Calculated properties

crystal & case & theory & remark & result \\
\hline
cubic diamond (C) & point defect Hf_C, charge -1, spin 1/2, about D2d symmetry, nucleus: C with 4 C at 1.49 to 1.57 Å, 2.6 Å from the atom with the most spin, mean of 8 alike & PBEsol on HSE06 geometries & - & isotropic HFCC for ¹³C 60.0 MHz; b(¹³C) (where A∥ = a + 2b) 0.68 MHz; N↑ − N↓ in the atom's Voronoi cell 0.015 electrons \\
4H-SiC & O_i–Ti_Si pair, 4H polytype, charge -1, spin 1/2, on the quasi-cubic site of Si, about Cs symmetry, nucleus: C with 4 Si at 1.86 to 1.90 Å, 4.68 Å from the atom with the most spin, mean of 2 alike & HSE & this charge is never the stable one; sensitive to the k-mesh & isotropic HFCC for ¹³C 22.6 MHz; b(¹³C) (where A∥ = a + 2b) 0.90 MHz; N↑ − N↓ in the atom's Voronoi cell 0.011 electrons; N_s↑ − N_s↓ in the atom's PAW sphere 0.003 electrons; site-projected net spin of p character (PAW sphere) 0.004 electrons \\